Simulation summary

dissociation of adsorbed AlH₂I into adsorbed AlHI and H on the Al/Ir-terminated IrAl(110) surface by rev-vdW-DF2 -> stretched Al-H bond length in the TS geometry (bond breaking) 2.75 Å, ν‡ (magnitude of the imaginary frequency, fixed slab) 403 cm⁻¹, net charge on the adsorbate at the saddle point (Bader partitioning) 0.88 e, zero-point energy contribution to the forward activation barrier -0.05 eV